Relaxed structures from a DFT study of interstitial H near the interface of HfO2/SiO2 on Si0.75Ge0.25(001) strained to Si

They can include metastable forms and reference structures, such as a clean host or a free molecule. Learned potentials proposed many of the starting structures, and made any amorphous part.

A periodic cell (Ge22H5Hf33O130Si100, net moment 1 μB), relaxed in r2SCAN:
290
Lattice="10.8885 0 0 0 10.8885 0 1.0626 -0.3853 38.1647" pbc="T T T"
O 2.796 2.834 0.073
O 8.259 8.205 0.106
Si 4.013 3.919 0.208
Si 9.439 9.325 0.178
Si 4.015 9.45 0.242
Si 1.559 1.805 0.325
Si 1.959 7.112 0.288
Si 7.167 7.037 0.38
Si 7.47 1.86 0.477
Si 9.103 3.635 0.46
Ge 2.789 0.117 1.521
Si 0.2 8.197 1.478
Si 8.485 0.115 1.616
Si 5.64 2.836 1.588
Si 3.041 5.571 1.625
Ge 5.538 8.245 1.587
Ge 10.912 2.823 1.742
Ge 8.265 5.453 1.71
Si 4.247 1.445 2.909
Si 9.758 6.862 2.935
Si 1.47 9.592 2.943
Ge 6.962 9.688 2.924
Ge 1.508 4.288 2.966
Si 6.87 4.164 3.108
Si 4.294 6.885 3.087
Si 9.722 1.368 3.154
Si 5.563 0.115 4.337
Ge 2.88 2.811 4.317
Ge 8.341 8.239 4.298
Si 2.862 8.276 4.34
Si 0.212 0.03 4.441
Si 8.296 2.789 4.4
Si 0.152 5.585 4.403
Si 5.607 5.551 4.486
Si 6.916 1.447 5.716
Si 4.201 4.183 5.74
Si 9.68 4.181 5.746
Si 1.509 6.935 5.721
Si 4.229 9.633 5.733
Si 9.672 9.599 5.723
Si 1.535 1.453 5.767
Si 6.991 6.923 5.786
Si 2.909 0.132 7.128
Ge 8.294 0.083 7.091
Ge 5.55 2.8 7.101
Si 11.044 2.82 7.12
Ge 2.848 5.557 7.114
Si 8.358 5.571 7.129
Ge 10.993 8.231 7.117
Si 5.599 8.283 7.125
Si 9.663 1.467 8.468
Si 1.487 4.193 8.514
Ge 6.925 4.232 8.475
Si 4.246 6.907 8.488
Si 6.942 9.63 8.523
Ge 1.475 9.67 8.474
Si 4.229 1.466 8.551
Si 9.67 6.889 8.569
Si 5.624 0.127 9.897
Si 10.96 0.11 9.855
Ge 8.29 2.821 9.867
Si 2.889 2.889 9.874
Si 11.05 5.541 9.921
Si 5.553 5.561 9.892
Ge 2.856 8.259 9.858
Si 8.291 8.273 9.897
Si 1.472 1.499 11.09
Si 9.644 4.198 11.228
Si 6.913 6.906 11.23
Si 4.248 9.639 11.176
Si 6.929 1.5 11.322
Si 4.24 4.225 11.336
Si 1.52 6.901 11.302
Si 9.625 9.647 11.287
Ge 2.865 0.176 12.434
Ge 10.999 2.771 12.522
Ge 8.275 5.553 12.628
Ge 5.527 8.25 12.616
Si 11.029 8.28 12.616
Si 8.277 0.145 12.676
Si 5.601 2.866 12.747
Si 2.936 5.646 12.722
Si 1.563 9.684 13.834
Ge 1.471 4.215 13.893
Si 9.696 1.424 14.02
Si 4.157 1.456 13.969
Si 9.665 6.94 13.979
Ge 6.72 9.805 14
Si 6.946 4.237 14.169
Si 4.242 7.003 14.226
O 8.688 7.891 14.933
Si 2.551 2.595 15.186
Si 10.806 5.346 15.234
Si 0.456 0.27 15.26
Si 8.657 3.054 15.315
Si 3.148 8.851 15.329
Si 4.885 10.575 15.317
Si 5.961 5.961 15.525
O 1.466 1.483 15.705
O 9.724 4.219 15.808
Si 7.625 7.612 16.156
H 0.669 5.956 16.352
O 3.14 3.263 16.547
H 6.921 8.86 16.528
O 8.21 2.211 16.648
H 5.3 0.093 16.689
O 11.077 10.352 16.67
O 2.31 8.692 16.772
O 5.269 5.483 16.951
O 8.523 7.255 17.463
Si 1.091 9.382 17.627
Si 2.738 3.24 18.112
O 6.637 3.578 18.121
Si 7.969 2.66 18.186
O 10.941 8.284 18.209
O 1.221 3.808 18.299
Si 5.434 4.637 18.31
O 10.355 5.764 18.413
Si 9.745 7.241 18.509
O 2.804 1.733 18.683
O 9.375 3.327 18.688
O 3.974 4.077 18.774
Si 10.687 4.282 18.941
O 1.777 10.194 18.856
O 7.528 1.421 19.111
O 5.98 5.561 19.525
Si 2.083 0.681 19.67
O 9.063 7.547 19.965
O 0.646 1.339 20.095
O 6.788 9.978 20.165
Si 7.625 0.477 20.415
O 10.876 4.446 20.526
O 9.229 0.216 20.605
O 2.963 0.46 21.006
Si 6.442 5.124 21.017
Si 10.476 0.995 21.248
O 7.897 4.47 21.251
Si 9.248 7.892 21.528
Hf 6.073 8.716 21.492
O 5.34 4.083 21.634
O 6.451 6.581 21.747
O 7.148 1.137 21.805
O 3.295 5.677 21.846
O 10.384 8.906 21.837
Hf 9.752 4.368 22.07
O 4.218 8.141 22.058
O 10.052 2.322 22.15
O 2.893 3.057 22.306
O 1.607 7.642 22.311
O 7.898 8.482 22.316
Si 3.927 4.279 22.366
O 9.403 6.495 22.39
O 11.171 0.227 22.499
Si 3.065 7.112 22.544
O 5.47 10.182 22.741
Hf 3.163 0.967 22.917
Hf 0.763 9.172 23.318
O 11.327 4.745 23.361
O 2.66 9.885 23.452
Hf 7.604 6.557 23.582
Hf 6.623 0.776 23.692
O 4.926 1.855 23.726
O 1.646 1.755 23.929
O 3.871 4.498 24.029
O 6.495 4.915 24.016
Hf 10.483 1.464 24.152
O 8.447 1.892 24.211
O 8.888 4.775 24.187
O 3.383 7.125 24.221
O 5.908 7.532 24.266
Hf 4.487 9.123 24.307
Hf 1.878 3.762 24.377
O 11.513 7.759 24.837
Hf 10.459 5.975 24.924
O 10.68 10.518 24.906
O 8.768 7.398 25.003
O 6.252 10.084 25.063
O 3.742 0.263 25.245
Hf 7.526 3.52 25.214
Hf 5.056 5.834 25.175
O 11.032 2.992 25.447
O 6.592 1.6 25.712
O 1.405 5.411 25.668
Hf 4.554 2.12 25.871
O 2.743 2.948 26.102
O 5.605 3.932 26.13
Hf 2.187 7.251 26.198
O 3.738 8.707 26.204
O 6.727 6.199 26.504
O 3.784 5.955 26.697
O 8.621 9.713 26.703
O 9.823 5.936 26.803
Hf 6.843 10.59 26.929
O 1.471 0.709 27.027
Hf 8.318 7.529 26.983
O 1.304 9.056 27.047
Hf 10.542 10.353 26.971
O 8.016 3.694 27.1
Hf 3.04 10.413 27.077
O 9.936 1.384 27.208
Hf 0.961 2.649 27.35
O 4.702 0.85 27.53
O 6.502 8.766 27.729
Hf 6.529 4.86 28.083
O 9.994 7.898 28.2
O 1.972 6.85 28.256
O 7.276 1.077 28.367
O 10.406 3.848 28.383
O 2.251 3.74 28.507
Hf 8.895 2.429 28.557
O 4.913 3.641 28.663
Hf 3.407 5.411 28.685
O 8.045 6.117 28.733
Hf 9.978 5.792 28.929
O 5.245 6.345 29.031
O 2.788 9.666 29.042
O 10.636 10.28 29.05
Hf 0.857 8.456 29.154
Hf 5.603 1.83 29.375
O 0.933 1.809 29.519
O 7.312 3.408 29.577
Hf 5.766 8.29 29.56
O 5.415 10.446 29.838
O 3.733 1.463 30.07
O 11.087 6.884 30.289
Hf 2.357 2.919 30.383
O 9.289 1.829 30.455
O 7.391 8.178 30.525
O 2.904 5.068 30.564
Hf 3.61 10.322 30.695
Hf 10.905 0.437 30.763
O 9.54 4.625 30.894
O 4.402 8.429 31.06
O 0.931 9.315 31.06
O 5.85 2.461 31.407
Hf 7.93 3.199 31.565
O 1.949 0.817 31.772
O 1.047 3.641 31.828
Si 10.572 4.464 32.117
Si 7.711 8.361 32.098
O 3.492 3.333 32.246
O 7.062 4.889 32.218
Hf 11.162 7.823 32.306
O 2.386 7.171 32.428
O 9.168 7.79 32.363
O 9.879 0.046 32.454
O 7.462 9.904 32.488
Hf 2.507 5.142 32.634
Si 4.83 2.561 32.678
O 7.799 1.66 32.794
O 11.228 5.769 32.793
O 6.489 7.547 32.899
O 3.211 9.8 32.873
Si 8.404 0.203 33.093
O 4.263 1.078 33.06
O 4.711 5.901 33.101
Hf 4.049 7.912 33.123
Si 2.748 0.439 33.162
O 9.727 3.557 33.208
Si 6.361 5.895 33.234
O 5.436 3.299 34
O 11.189 8.708 34.079
O 1.913 0.756 34.47
O 2.419 5.167 34.597
O 7.173 5.806 34.646
O 8.243 0.038 34.719
Si 9.951 3.417 34.87
O 3.403 7.58 34.978
O 11.48 2.868 35.193
O 8.756 2.494 35.409
O 9.619 4.9 35.406
O 9.242 7.459 35.377
O 3.464 2.534 35.469
Si 5.09 2.791 35.527
Si 10.738 8.134 35.509
Si 1.932 1.954 35.574
Si 8.473 6.05 35.6
Si 2.415 6.429 35.604
Si 7.774 1.225 35.71
O 6.162 1.553 35.67
O 11.798 6.971 35.881
O 10.787 9.226 36.743
O 5.419 3.805 36.763
O 1.824 1.284 37.043
O 2.815 5.871 37.08
O 7.85 5.997 37.098
O 8.091 0.777 37.219
H 5.719 9.639 37.194
H 10.672 3.684 37.31
O 3.954 7.971 37.942

A periodic cell (Ge22H5Hf33O130Si100, net moment 1 μB), relaxed in r2SCAN:
290
Lattice="10.8885 0 0 0 10.8885 0 1.0626 -0.3853 38.1647" pbc="T T T"
O 2.806 2.774 0.07
O 8.271 8.145 0.112
Si 4.016 3.867 0.217
Si 9.442 9.275 0.191
Si 4.023 9.389 0.246
Si 1.563 1.752 0.32
Si 1.96 7.056 0.289
Si 7.171 6.984 0.386
Si 7.47 1.805 0.476
Si 9.105 3.574 0.463
Ge 2.79 0.056 1.516
Si 0.203 8.138 1.482
Si 8.479 0.055 1.619
Si 5.641 2.775 1.59
Si 3.036 5.51 1.627
Ge 5.541 8.183 1.593
Ge 10.914 2.757 1.742
Ge 8.266 5.39 1.709
Si 4.251 1.377 2.907
Si 9.764 6.792 2.933
Si 1.477 9.527 2.943
Ge 6.967 9.62 2.928
Ge 1.511 4.218 2.967
Si 6.875 4.097 3.109
Si 4.296 6.816 3.087
Si 9.725 1.3 3.154
Si 5.565 0.042 4.335
Ge 2.882 2.737 4.316
Si 2.865 8.205 4.34
Ge 8.345 8.162 4.296
Si 0.213 -0.044 4.441
Si 8.299 2.718 4.4
Si 0.153 5.511 4.401
Si 5.607 5.478 4.484
Si 6.921 1.369 5.713
Si 4.204 4.107 5.738
Si 9.686 4.104 5.744
Si 1.513 6.857 5.717
Si 9.676 9.517 5.72
Si 4.236 9.556 5.731
Si 1.541 1.375 5.764
Si 6.996 6.843 5.783
Si 2.914 0.05 7.123
Ge 8.297 -0.002 7.086
Ge 5.55 2.716 7.095
Si 11.048 2.738 7.116
Ge 2.849 5.478 7.113
Si 8.359 5.484 7.127
Ge 10.994 8.145 7.112
Si 5.606 8.201 7.121
Si 4.233 1.38 8.547
Si 9.676 1.371 8.459
Si 1.491 4.107 8.51
Ge 6.933 4.131 8.471
Si 4.255 6.823 8.481
Si 6.948 9.545 8.521
Ge 1.484 9.578 8.461
Si 9.672 6.798 8.563
Si 10.979 0.018 9.845
Ge 2.864 8.174 9.85
Si 5.625 0.039 9.893
Ge 8.293 2.708 9.859
Si 2.888 2.796 9.872
Si 11.045 5.442 9.916
Si 5.561 5.464 9.876
Si 8.303 8.189 9.893
Si 1.48 1.401 11.1
Si 9.642 4.08 11.216
Si 6.915 6.815 11.205
Si 4.236 9.566 11.174
Si 6.94 1.39 11.329
Si 4.249 4.125 11.321
Si 1.524 6.808 11.278
Si 9.648 9.563 11.279
Ge 2.875 0.102 12.471
Ge 10.982 2.648 12.531
Ge 8.271 5.444 12.59
Ge 5.514 8.159 12.571
Si 11.056 8.198 12.598
Si 8.293 0.031 12.688
Si 5.602 2.757 12.734
Si 2.918 5.528 12.687
Ge 1.474 4.084 13.874
Si 9.67 6.853 13.916
Si 1.581 9.585 13.862
Si 4.199 1.355 14.025
Ge 6.847 9.567 14.022
Si 9.706 1.298 14.073
Si 6.953 4.125 14.129
Si 4.209 6.903 14.158
Si 2.558 2.504 15.221
Si 10.816 5.268 15.181
Si 8.148 8.023 15.214
Si 0.494 0.143 15.326
Si 8.663 2.981 15.309
Si 3.235 8.771 15.303
Si 5.007 10.432 15.293
Si 5.898 5.84 15.424
O 1.51 1.358 15.768
O 9.744 4.143 15.775
O 7.092 6.896 15.807
H 0.681 5.907 16.282
O 3.053 3.305 16.549
H 5.369 -0.08 16.691
O 8.163 2.216 16.669
O 2.502 8.656 16.805
O 11.169 10.185 16.754
O 5.255 5.456 16.874
H 9.315 9.102 17.262
O 8.981 8.232 17.523
Si 1.352 9.369 17.712
Si 2.642 3.419 18.108
O 6.503 3.538 18.13
Si 7.897 2.714 18.185
O 1.111 3.99 18.249
O 10.121 5.93 18.235
Si 5.383 4.693 18.282
O 11.389 8.257 18.541
Si 9.962 7.49 18.604
O 9.27 3.477 18.65
O 3.868 4.294 18.739
O 2.774 1.963 18.772
Si 10.552 4.479 18.846
O 2.062 10.334 18.793
O 7.55 1.473 19.142
O 6.002 5.601 19.479
Si 2.154 0.799 19.682
O 9.189 7.615 20.031
O 0.644 1.3 20.053
O 6.789 10.031 20.181
Si 7.629 0.525 20.441
O 10.762 4.694 20.426
O 9.229 0.248 20.636
O 3.014 0.576 21.026
Si 6.427 5.182 20.991
Si 10.494 1.032 21.24
O 7.878 4.538 21.274
Hf 6.058 8.768 21.496
O 5.309 4.153 21.598
Si 9.262 7.959 21.597
O 6.429 6.636 21.724
O 7.148 1.192 21.824
O 3.263 5.746 21.844
Hf 9.754 4.437 22.039
O 10.343 9.013 21.953
O 10.087 2.398 22.096
O 4.202 8.201 22.053
O 2.879 3.126 22.32
O 1.588 7.722 22.32
O 7.876 8.516 22.331
Si 3.909 4.352 22.356
O 9.42 6.556 22.441
O 11.212 0.309 22.503
Si 3.045 7.181 22.546
O 5.47 10.234 22.755
Hf 3.18 1.035 22.943
O 11.324 4.782 23.343
Hf 0.778 9.251 23.366
O 2.68 9.952 23.463
Hf 7.588 6.59 23.574
Hf 6.626 0.821 23.709
O 4.935 1.915 23.749
O 1.66 1.814 23.953
O 3.869 4.571 24.019
O 6.484 4.953 24.013
Hf 10.493 1.535 24.14
O 8.457 1.943 24.198
O 8.883 4.813 24.176
O 3.369 7.19 24.222
O 5.898 7.572 24.262
Hf 4.489 9.175 24.321
Hf 1.886 3.822 24.378
Hf 10.448 6.027 24.906
O 11.502 7.819 24.856
O 10.688 10.595 24.911
O 8.747 7.432 25.002
O 6.261 10.121 25.073
Hf 7.53 3.564 25.21
Hf 5.053 5.879 25.178
O 3.757 0.308 25.267
O 11.033 3.046 25.449
O 6.607 1.64 25.721
O 1.398 5.466 25.651
Hf 4.563 2.162 25.9
O 2.754 3.002 26.102
O 5.609 3.975 26.129
Hf 2.183 7.295 26.203
O 3.742 8.747 26.218
O 6.724 6.236 26.505
O 3.775 5.991 26.694
O 8.636 9.748 26.706
O 9.824 5.975 26.791
Hf 6.856 -0.268 26.939
O 1.486 0.751 27.033
Hf 8.32 7.56 26.983
Hf 10.551 10.401 26.974
O 8.019 3.728 27.099
O 1.307 9.098 27.057
Hf 3.05 10.449 27.098
O 9.948 1.428 27.215
Hf 0.964 2.688 27.347
O 4.717 0.879 27.545
O 6.516 8.795 27.734
Hf 6.53 4.887 28.078
O 9.994 7.92 28.21
O 1.972 6.882 28.259
O 7.29 1.106 28.374
O 10.413 3.885 28.382
O 2.255 3.768 28.507
Hf 8.901 2.467 28.563
O 4.917 3.657 28.651
Hf 3.404 5.441 28.682
O 8.046 6.142 28.729
Hf 9.979 5.823 28.928
O 5.244 6.368 29.026
O 10.638 10.311 29.049
O 2.79 9.695 29.058
Hf 0.853 8.484 29.161
Hf 5.613 1.858 29.379
O 0.934 1.838 29.52
O 7.312 3.435 29.581
Hf 5.772 8.307 29.562
O 5.429 10.463 29.841
O 3.741 1.484 30.07
O 11.091 6.902 30.292
Hf 2.364 2.939 30.379
O 9.293 1.856 30.458
O 7.391 8.172 30.53
O 2.916 5.087 30.562
Hf 3.63 10.344 30.703
Hf 10.908 0.461 30.765
O 9.539 4.645 30.897
O 4.412 8.445 31.065
O 0.913 9.334 31.066
O 5.852 2.481 31.41
Hf 7.932 3.216 31.571
O 1.952 0.829 31.767
O 1.05 3.66 31.82
Si 10.572 4.478 32.118
Si 7.709 8.369 32.102
O 3.493 3.346 32.246
O 7.063 4.905 32.219
Hf 11.159 7.837 32.312
O 9.879 0.063 32.449
O 2.386 7.185 32.428
O 9.167 7.803 32.371
O 7.461 9.918 32.469
Hf 2.507 5.156 32.629
Si 4.829 2.573 32.679
O 7.797 1.671 32.793
O 11.227 5.782 32.796
O 6.49 7.561 32.911
O 3.21 9.809 32.872
O 4.263 1.085 33.047
Si 8.402 0.212 33.084
O 4.711 5.913 33.098
Hf 4.047 7.921 33.13
Si 2.747 0.447 33.158
O 9.732 3.56 33.205
Si 6.361 5.907 33.238
O 5.434 3.301 34.007
O 11.187 8.707 34.092
O 1.909 0.754 34.464
O 2.423 5.158 34.588
O 7.169 5.804 34.649
O 8.241 0.03 34.706
Si 9.953 3.407 34.869
O 3.402 7.571 34.983
O 11.483 2.862 35.194
O 8.76 2.479 35.406
O 9.619 4.889 35.407
O 9.241 7.445 35.384
O 3.465 2.522 35.471
Si 5.091 2.778 35.53
Si 10.737 8.118 35.517
Si 1.932 1.944 35.576
Si 8.471 6.035 35.603
Si 2.416 6.414 35.603
Si 7.777 1.211 35.705
O 6.165 1.54 35.662
O 11.799 6.953 35.878
O 5.42 3.778 36.775
O 10.787 9.198 36.76
O 1.825 1.258 37.036
O 2.81 5.832 37.072
O 7.847 5.963 37.099
O 8.093 0.746 37.208
H 5.732 9.572 37.198
H 10.67 3.622 37.311
O 3.963 7.91 37.947

A periodic cell (Ge22H5Hf33O130Si100, charge +1), relaxed in HSE06:
290
Lattice="10.8885 0 0 0 10.8885 0 1.0626 -0.3853 38.1647" pbc="T T T"
O 2.825 2.776 0.122
Si 4.033 3.867 0.232
O 8.292 8.154 0.168
Si 9.464 9.278 0.207
Si 1.581 1.754 0.337
Si 1.982 7.072 0.294
Si 4.045 9.406 0.277
Si 7.19 6.994 0.406
Si 7.484 1.813 0.497
Si 9.116 3.579 0.497
Ge 2.809 0.067 1.55
Si 0.227 8.146 1.502
Si 8.501 0.063 1.634
Si 5.659 2.784 1.617
Si 3.055 5.52 1.635
Ge 5.562 8.191 1.623
Ge 8.281 5.399 1.741
Ge 10.931 2.762 1.765
Si 4.274 1.388 2.936
Ge 1.532 4.229 2.982
Si 9.789 6.802 2.956
Si 1.495 9.533 2.969
Ge 6.993 9.631 2.953
Si 6.89 4.104 3.137
Si 4.313 6.819 3.107
Si 9.743 1.304 3.175
Ge 2.904 2.752 4.339
Ge 8.374 8.176 4.326
Si 5.589 0.053 4.36
Si 8.322 2.727 4.418
Si 0.177 5.519 4.423
Si 2.887 8.213 4.359
Si 0.235 -0.034 4.464
Si 5.625 5.488 4.509
Si 6.947 1.38 5.733
Si 1.539 6.866 5.737
Si 1.562 1.387 5.787
Si 4.226 4.119 5.767
Si 9.709 4.112 5.763
Si 7.015 6.853 5.806
Si 9.71 9.532 5.755
Si 4.259 9.564 5.751
Ge 8.326 0.019 7.113
Si 2.941 0.061 7.141
Ge 5.578 2.727 7.118
Si 11.072 2.751 7.138
Ge 2.873 5.493 7.142
Si 8.384 5.496 7.142
Si 5.626 8.212 7.145
Ge 11.034 8.156 7.145
Si 9.706 1.39 8.494
Si 1.511 4.121 8.533
Ge 6.963 4.144 8.495
Si 4.283 6.835 8.517
Ge 1.534 9.586 8.502
Si 6.976 9.555 8.536
Si 4.257 1.389 8.566
Si 9.694 6.81 8.579
Si 5.659 0.048 9.905
Si 11.009 0.024 9.869
Ge 8.333 2.74 9.899
Si 2.914 2.81 9.883
Si 5.591 5.473 9.905
Si 11.061 5.461 9.932
Ge 2.91 8.182 9.914
Si 8.326 8.201 9.907
Si 1.512 1.412 11.104
Si 6.962 6.82 11.231
Si 4.311 9.586 11.234
Si 6.952 1.411 11.338
Si 4.268 4.138 11.335
Si 9.672 4.125 11.268
Si 1.517 6.825 11.308
Si 9.672 9.56 11.298
Ge 2.908 0.117 12.479
Ge 11.021 2.664 12.531
Si 8.359 0.08 12.686
Si 5.62 2.77 12.747
Si 2.925 5.547 12.683
Ge 8.283 5.473 12.668
Ge 5.572 8.114 12.653
Si 11.061 8.216 12.656
Ge 1.525 4.079 13.875
Si 1.605 9.614 13.864
Si 4.215 1.373 14.029
Si 9.726 6.836 14.022
Ge 6.761 9.748 14
Si 9.742 1.338 14.077
Si 6.95 4.122 14.164
Si 4.176 6.904 14.187
Si 2.592 2.516 15.236
Si 10.882 5.213 15.219
Si 0.514 0.174 15.31
Si 8.667 2.976 15.328
Si 3.205 8.772 15.337
H 7.892 9.152 15.268
Si 5.81 5.788 15.443
Si 4.943 10.467 15.373
O 1.526 1.384 15.733
Si 8.36 7.699 15.715
O 9.755 4.132 15.77
O 6.965 6.912 15.777
H 0.733 5.843 16.329
O 3.069 3.285 16.573
H 5.384 -0.026 16.736
O 8.168 2.185 16.66
O 11.171 10.227 16.704
O 2.455 8.653 16.81
O 5.178 5.434 16.891
O 8.931 7.926 17.199
Si 1.272 9.368 17.693
O 6.516 3.554 18.047
Si 2.63 3.355 18.134
Si 7.883 2.694 18.178
O 1.108 3.941 18.247
O 10.123 5.861 18.23
Si 5.358 4.651 18.293
O 11.245 8.242 18.399
Si 9.855 7.431 18.456
O 9.266 3.427 18.637
O 2.723 1.881 18.75
O 3.868 4.204 18.768
O 1.97 10.276 18.821
Si 10.552 4.423 18.862
O 7.463 1.479 19.125
O 5.977 5.565 19.467
Si 2.091 0.75 19.703
O 9.054 7.696 19.846
O 0.593 1.27 20.067
O 6.7 10.045 20.143
Si 7.557 0.521 20.421
O 10.756 4.641 20.427
O 9.158 0.253 20.585
O 2.955 0.55 21.037
Si 6.405 5.176 20.989
Si 10.413 1.016 21.231
O 7.844 4.511 21.245
Si 9.215 7.963 21.445
Hf 6.014 8.782 21.487
O 5.29 4.155 21.602
O 6.407 6.646 21.684
O 7.101 1.177 21.81
O 3.254 5.742 21.841
O 10.374 8.933 21.796
Hf 9.717 4.431 22.036
O 4.169 8.204 22.024
O 10.039 2.387 22.081
O 7.87 8.543 22.239
O 2.874 3.125 22.335
O 9.336 6.549 22.275
O 1.574 7.696 22.316
Si 3.898 4.355 22.368
O 11.065 0.26 22.505
Si 3.033 7.177 22.538
O 5.423 10.245 22.753
Hf 3.157 1.022 22.958
O 11.289 4.786 23.331
Hf 0.722 9.221 23.312
Hf 7.586 6.623 23.526
O 2.617 9.941 23.453
Hf 6.597 0.829 23.707
O 4.91 1.921 23.747
O 1.601 1.804 23.892
O 3.85 4.585 24.02
O 6.48 4.993 23.997
Hf 10.452 1.522 24.133
O 8.865 4.843 24.129
O 8.419 1.966 24.18
O 3.366 7.202 24.21
O 5.889 7.597 24.221
Hf 4.455 9.184 24.313
Hf 1.856 3.814 24.357
O 11.479 7.809 24.833
Hf 10.437 6.017 24.912
O 10.656 10.589 24.906
O 8.745 7.427 24.968
O 6.231 10.14 25.069
O 3.722 0.317 25.236
Hf 7.505 3.588 25.196
Hf 5.048 5.9 25.164
O 11.017 3.046 25.432
O 1.388 5.467 25.633
O 6.586 1.66 25.704
Hf 4.548 2.172 25.885
O 2.725 2.989 26.067
O 5.591 3.991 26.102
Hf 2.167 7.3 26.189
O 3.718 8.76 26.203
O 6.71 6.248 26.495
O 3.765 6.011 26.681
O 8.617 9.75 26.696
O 9.801 5.978 26.785
Hf 6.835 -0.264 26.935
O 1.464 0.756 27.027
Hf 8.31 7.565 26.966
O 1.289 9.103 27.045
Hf 10.535 10.41 26.966
O 7.993 3.737 27.086
Hf 3.025 10.455 27.088
O 9.935 1.438 27.212
Hf 0.944 2.692 27.338
O 4.699 0.88 27.52
O 6.515 8.8 27.734
Hf 6.519 4.903 28.072
O 1.952 6.883 28.24
O 9.983 7.916 28.197
O 7.268 1.12 28.358
O 10.393 3.893 28.375
O 2.249 3.765 28.493
Hf 8.88 2.478 28.554
O 4.916 3.662 28.636
Hf 3.387 5.448 28.666
O 8.032 6.158 28.718
Hf 9.965 5.836 28.923
O 5.225 6.377 29.018
O 2.776 9.701 29.045
O 10.629 10.31 29.04
Hf 0.84 8.492 29.149
Hf 5.601 1.866 29.373
O 0.925 1.848 29.527
O 7.303 3.446 29.579
Hf 5.773 8.316 29.563
O 5.409 10.464 29.816
O 3.737 1.491 30.069
O 11.074 6.917 30.285
O 9.272 1.854 30.443
Hf 2.358 2.95 30.375
O 2.899 5.086 30.547
O 7.385 8.199 30.544
Hf 3.616 10.35 30.693
Hf 10.896 0.466 30.755
O 9.545 4.633 30.92
O 4.416 8.465 31.067
O 0.905 9.34 31.055
O 5.858 2.478 31.414
Hf 7.932 3.222 31.569
O 1.95 0.83 31.769
O 1.064 3.669 31.831
Si 10.585 4.478 32.134
Si 7.717 8.39 32.11
O 3.509 3.367 32.232
O 7.074 4.904 32.25
Hf 11.163 7.845 32.308
O 9.883 0.078 32.448
O 2.4 7.196 32.429
O 9.174 7.825 32.372
O 7.469 9.933 32.494
Hf 2.519 5.17 32.624
Si 4.831 2.581 32.679
O 7.817 1.688 32.806
O 11.243 5.792 32.786
O 6.507 7.572 32.921
O 3.219 9.824 32.869
Si 8.414 0.229 33.094
O 4.255 1.103 33.053
O 4.732 5.935 33.111
Hf 4.059 7.936 33.128
Si 2.747 0.457 33.157
O 9.77 3.569 33.24
Si 6.379 5.923 33.254
O 5.427 3.298 34.017
O 11.191 8.698 34.102
O 1.92 0.769 34.471
O 2.437 5.184 34.587
O 8.264 0.048 34.719
O 7.186 5.827 34.669
Si 9.979 3.415 34.896
O 3.421 7.593 34.987
O 11.504 2.868 35.244
O 8.794 2.483 35.437
O 9.627 4.889 35.443
O 9.264 7.445 35.419
O 3.482 2.515 35.506
Si 5.105 2.774 35.538
Si 10.758 8.12 35.53
Si 1.95 1.941 35.596
Si 8.486 6.042 35.623
Si 2.441 6.435 35.602
Si 7.801 1.224 35.718
O 6.191 1.552 35.674
O 11.828 6.971 35.902
O 5.432 3.764 36.797
O 10.803 9.194 36.783
O 1.854 1.248 37.057
O 2.842 5.861 37.076
O 7.864 5.979 37.123
O 8.102 0.768 37.231
H 5.759 9.596 37.238
H 10.679 3.635 37.349
O 3.982 7.934 37.985
